DFT results

At the PBEsol on HSE06 geometries level, a pair made of a N substitutional on O and a Ca substitutional on Hf (N_O–Ca_Hf) in m-HfO₂ (charge +1, spin 1, on the O site with 3 Hf at a mean 2.08 Å, about C1 symmetry) (remark: such values missed their lab check; not corrected for spin contamination) shows a D_SS of 30029 MHz and a magnitude of the spin-spin contribution to the fine-structure parameter E of 158 MHz. At the r²SCAN+rVV10 level, the removal of one surface atom as ZrF(g) on ZrN(100), initially unterminated, after 1.2 N/nm² were exchanged for 3 F each (0.84 nm² cell) (remark: not checked against measurements; an upper bound) shows a minimum removal energy over the sites sampled, any ligands coming from the surface of 8.39 eV. According to r²SCAN, a pair made of a native N interstitial and an In substitutional on Ga (Nᵢ–In_Ga) in wurtzite GaN (net spin 2 μB at charge +1 and 1 μB at charge 0, in a metastable form at charge 0) (remark: the pair isn't bound at some charges; from an extrapolated curve; such barriers missed their lab check, and real ones can be far lower) has a classical h⁺ capture barrier (CCD curve crossing, q_initial = 0) of 0.07 eV. According to DD-r²SCAN, Y on Zr's site next to interstitial H in ZrSiO4 (space group I41/amd) (in its lowest form at each charge) (remark: the pair may not be bound; not checked against measurements) has a (0/−2) thermodynamic transition level above the valence band edge of 5.84 eV, a pressure coefficient of the energy separation from the VBM up to the (0/-2) level of 5 meV/GPa and a pressure coefficient of the (0/-2) transition level relative to the conduction band, as depth below the CBM of 22 meV/GPa.